As measured, V (Im-3m) has a longitudinal speed of sound of 6 km/s (polycrystal, 293 K), a transverse speed of sound of 2780 m/s (bcc) and a Debye temperature of 382 K. Within MEAM (force field), body-centered cubic V is found to have a longitudinal speed of sound in a polycrystal of 6.039 km/s, a transverse speed of sound in a polycrystal of 2.888 km/s and an elastic Debye temperature of 406.0 K.

Within DFT-PBE, the indium gallium antimonide In$_6$GaSb$_7$ [R3m, no. 160] (remark: doubtful) is found to have a density of states within about 0.4 eV of the Fermi level of 0.042 states/eV per atom.

NiGe [P213] was studied in DFT-PBEsol, where its lattice constant a equals 4.660 Å, its density equals 8.622 g/cm³ and its mean distance to the nearest neighbour equals 2.436 Å.

Within DFT-PBEsol, alpha-WO$_3$ [P4/nmm, no. 129] (uniaxial [110] strain of +3%) (remark: doubtful) is found to have a mean transverse strain of -1.038 %.

Within PBE+D3(BJ), ZrSnAs2I2 [P2/m] (+2% biaxial strain in the (100) plane) is found to have a lattice constant a of 6.429 Å, a lattice constant b of 3.978 Å, a lattice constant c of 7.032 Å, a density of 5.667 g/cm³, a mean distance to the nearest neighbour of 2.782 Å and a shortest distance from Zr to its first shell of neighbours of 2.715 Å.

the molybdenum iron germanide MoFe$_3$Ge$_4$ [R3, no. 146] was studied in MACE-MPA-0 (machine-learned potential), where its energy of formation equals -0.07 eV/atom.

Re5As4 [I4/m] was studied in DFT (LDA), where its density of states within about 0.2 eV of the Fermi level equals 0.675 states/eV per atom.

ordered W$_{0.5}$Mo$_{0.5}$SSe [P$\bar{6}$m2, no. 187] (+1.5% isotropic strain within the (0001) plane) was studied in GFN1-xTB (tight binding) (remark: doubtful: it relaxed to a cell whose proportions differ from the given one's by over 8%), where its energy relative to the unstrained cell equals 4.816 meV/atom and its mean in-plane stress, positive in tension equals 2.761 GPa.

CoAg2Al [P3m1] (at 10 GPa) was studied in RPBE, where its net moment equals 0.23 μB/atom.

A 2D slab of platinum sulfide PtS$_2$ was studied in PET-OMAD-S+D3(BJ) (machine-learned potential), where its lowest optical phonon at the zone centre (negative if imaginary) equals 301.7 cm⁻¹.

the hafnium vanadium nitride Hf$_4$VN$_5$ [R$\bar{3}$m, no. 166] was studied in PET-OMat-S (machine-learned potential), where its lowest optical phonon at the zone centre (negative if imaginary) equals 79.14 cm⁻¹.

Within DFT-PBE, Fe2Co2N [P4/mmm] (at 5 GPa) is found to have a net moment of 1.57 μB/atom.

Within SevenNet-0 (machine-learned potential), ordered Mg$_{0.5}$Zn$_{0.5}$Sn$_2$O$_5$ [Amm2, no. 38] is found to have a volume of 13.6 Å³/atom.

ordered Mg$_{0.5}$Zn$_{0.5}$O [Cmmm, no. 65] was studied in DFT-PBE, where its volume equals 12.8 Å³/atom.

Within MACE-MPA-0 (machine-learned potential), Hf$_3$Si$_3$N$_8$ [C2, no. 5] is found to have a bulk modulus of 167 GPa.

GeF2 [P42/mnm] was studied in HSE06@PBE, where its calculated band gap equals 4.13 eV.

the yttrium scandium indium nitride YSc$_2$In$_3$N$_6$ [P3m1, no. 156] (+1% isotropic strain within the (0001) plane) was studied in WC, where its calculated smallest direct gap equals 1.498 eV.

ordered InP$_{0.75}$As$_{0.25}$ [Amm2, no. 38] was studied in WC, where its energy of formation equals -0.21 eV/atom.

Within DFT-PBEsol, Sb [P6$_3$/mmc, no. 194] is found to have a density of states within about 0.2 eV of the Fermi level of 0.640 states/eV per atom and a mean Fermi velocity of 12.30 10⁵ m/s.

Within DFT-PBE, Zr4TiN5 [C2/m] (+1.5% biaxial strain in the (001) plane) is found to have a lattice constant a of 10.80 Å, a lattice constant b of 3.252 Å, a lattice constant c of 7.809 Å, a density of 6.734 g/cm³, a mean distance to the nearest neighbour of 2.232 Å and a shortest distance from Ti to its first shell of neighbours of 2.218 Å.

Within B3LYP, ordered Ba$_{0.5}$Sr$_{0.5}$Zr$_{0.5}$Ti$_{0.5}$O$_3$ [F$\bar{4}$3m, no. 216] (under biaxial strain of +2% in the (001) plane, other dimensions fixed) is found to have a calculated smallest direct gap of 4.061 eV.

ordered Sr$_{0.5}$Ca$_{0.5}$HfO$_3$ [Fm$\bar{3}$m, no. 225] (same cell size and shape as SrCaTi$_2$O$_6$) was studied in DFT-PBE, where its calculated smallest direct gap equals 3.933 eV.

Within DFT-PBEsol, the strontium iron niobium oxide Sr$_2$FeNbO$_6$ [P4/mmm, no. 123] is found to have a density of 5.738 g/cm³, a mean distance to the nearest neighbour of 2.092 Å, a lattice constant a of 3.926 Å, a lattice constant c of 7.883 Å and a mean distance from the Sr site to its 12 nearest neighbours of 2.787 Å.

Within PET-OMAD-S (machine-learned potential), SiSH2 [P4/mmm] is found to have a lowest optical phonon at the zone centre (negative if imaginary) of -134.7 cm⁻¹.